{"compound": "Zr3WS8", "space_group": "No. 149", "system": "carriers: holes", "method": "HSE06 with spin-orbit coupling where it matters, at 300 K", "HSE06 hole DOS mass [m₀]": 0.65}